Simulation summary

r²SCAN+rVV10 run on MgAl2O4 glass, one Ne atom, most stable site in a single supercell, center 2.46 Å from the nearest unperturbed host atom, shortest guest–host distance d(Ne–Al) = 2.51 Å (remark: not checked against measurements; a learned potential made the glass) finished: solution energy (from the free gas, negative if bound) = 0.37 eV, zero-point correction to the solution energy = 0.04 eV
HSE06 on r²SCAN geometries run on Ga2O3 in the amorphous phase, Ga atom (bonded to 4 O; 3.56 Å from the defect) at an O vacancy holding two H (charge +2; as one H on metal and a hydroxyl; the missing O was bonded to 3 Ga; nearest metals Ga at 1.8 Å, Ga at 1.9 Å, Ga at 2.3 Å, Ga at 3.0 Å and Ga at 3.7 Å) (remark: such values missed their lab check; a learned potential made the glass) finished: quadrupole coupling C_Q of ⁷¹Ga = 37.6 MHz
HSE06 ΔSCF run on a-ZrO2-coated a-Al2O3, O atom (bonded to 3 Al at 1.77 to 1.83 Å; 1.9 Å from the defect's centre; 3.2 Å into the amorphous Al2O3 from the interface) at an O vacancy (charge +2; 4.2 Å into the amorphous Al2O3 from the interface) in a stack (remark: atoms' shifts narrowly missed their lab check; one small model of the interface; includes a wider rearrangement of the stack) finished: core-level O 1s binding-energy shift (relative to the same atom without the defect) = 0.43 eV
PBE0-D3(BJ)//ωB97X-D3(BJ) run on gaseous NiMe2(tmeda), name: dimethyl(tetramethylethylenediamine)nickel finished: electronic energy of the triplet relative to the singlet = 0.32 eV
r²SCAN run on a-GaZnO (Ga:Zn = 5:1), Ga atom (bonded to 4 O; 3.70 Å from the defect) at interstitial H (charge -1; as a hydroxyl; nearest metals Ga at 2.5 Å, Zn at 2.6 Å, Ga at 2.7 Å, Zn at 2.8 Å and Ga at 3.0 Å) (remark: not checked against measurements; a learned potential made the glass; metals trap two of the electrons; without the cell's charged background, about 0.2 eV higher per unit of positive charge; with the core hole its sign may differ) finished: initial-state Ga 1s binding-energy shift (relative to its element's mean in the defect-free film) = 0.10 eV, initial-state Ga 1s binding-energy shift (relative to the same atom without the defect) = -0.05 eV
r²SCAN run on monoclinic (P21/c) HfO2 with Ho on 18.8% of the cation sites and compensating vacancies on 4.69% of the O sites, stress-free, one quasi-random Hf26Ho6O61 cell (remark: not checked against measurements) finished: mean optical permittivity = 4.38
r²SCAN ΔSCF on r²SCAN+rVV10 geometries run on bare β-Si3N4(10-10), Si atom (bonded to 2 H and 2 Cl) of intact adsorbed SiH2Cl2, coverage 0.76 per nm² (remark: its lab check passed, but had no case like this; at best metastable, as a reacted form is lower) finished: core-level Si 2p3/2 binding energy (from the vacuum level of the adsorbate-free surface, calibrated to one measured line) = 108.43 eV, core-level Si 2p3/2 binding-energy shift (relative to the substrate's own line) = 1.04 eV, initial-state part of the Si 2p3/2 shift (relative to the substrate's own line) = 0.89 eV, final-state (screening) part of the Si 2p3/2 shift (relative to the substrate's own line) = 0.15 eV
r²SCAN run on amorphous In-Ga-Zn oxide (In:Ga:Zn = 2:1:1), O atom (bonded to 1 In and 2 Ga; 3.80 Å from the defect) at an O vacancy with one H 3.7 Å away (charge -1; as H on metal; the missing O was bonded to 1 In, 1 Ga and 1 Zn; the metals nearest to the vacant site are In at 2.2 Å, In at 2.6 Å, Ga at 3.3 Å, Zn at 3.6 Å and Ga at 3.8 Å) (remark: such values missed their lab check; a learned potential made the glass; it may ionize in a larger cell; metals trap two of the electrons, and in HSE06 such forms are almost never as stable as charge +1; includes a lasting rearrangement of the glass) finished: quadrupole coupling C_Q of ¹⁷O = 5.86 MHz, field-gradient asymmetry η = 0.25